Q: What does HSE06 ΔSCF on r2SCAN+rVV10 geometries give for an Al atom (in C2H6Al; bonded to 2 C, and to 2 O of the surface) of reacted AlMe2Cl (split into C2H6Al (on Al and O) and Cl (on Al)) on bare amorphous Al₂O₃ substrate (adsorption density 0.90 nm⁻²) (remark: its lab check passed, but had no case like this; one small patch, and a learned potential made the glass; its calibration, in a metal, may not carry over; other products may be lower)?
A: The core-level Al 2p3/2 binding energy (from the vacuum level of the adsorbate-free surface, calibrated to one measured line) is 79.98 eV.

Task: estimate the PBEsol ΔSCF on r2SCAN+rVV10 geometries result for a surface Al atom (bonded to 6 Ni and 4 Al, and to F of the adsorbate; 0.1 Å above the adsorbate-free surface's top heavy atom; one of 2 alike) beside reacted XeF2 (split into Xe (with no bond to the surface) and 2 × F (on Al)) on clean (110)-oriented NiAl surface (adsorption density 1.08 nm⁻²) (remark: its lab check passed, but had no case like this; its calibration, in a metal, may not carry over; other products may be lower).
Answer: core-level Al 2p3/2 binding energy (from the Fermi level, calibrated to one measured line) 72.95 eV